- Al-N3 dangling bond near the polar Al$_{0.25}$Ga$_{0.75}$N/Si$_{3}$N$_{4}$ interfaces, 0.7 Å into the Al0.25Ga0.75N from interface 1, the metal face, (0001), of Al0.25Ga0.75N against Si3N4, total charge 0, reaction: Al• + H2 → Al-H + H: r2SCAN+rVV10 + transition-state theory with a kT/h prefactor (remark: one path at one site in one model; the H2 is bound to the site; the released atom ends up bonded, not free; not checked against measurements) log10(k$_{f}$/s⁻¹) with zero-point energy correction at 125 °C 7.0, log10(k$_{f}$/s⁻¹) with zero-point energy correction at 400 °C 9.6, log10 of the ZPE-corrected reverse rate constant in s⁻¹ at 125 °C 0.0, log10 of the ZPE-corrected reverse rate constant in s⁻¹ at 400 °C 5.5
- cubic BN, arsenic substituting for nitrogen: DFT (r2SCAN) (remark: the spin is unsure) no. of unpaired e⁻ (charge +1) 1, no. of unpaired e⁻ (charge 0) 0.0, local magnetic moment on the As atom in charge state +1, within its PAW sphere 0.23 μB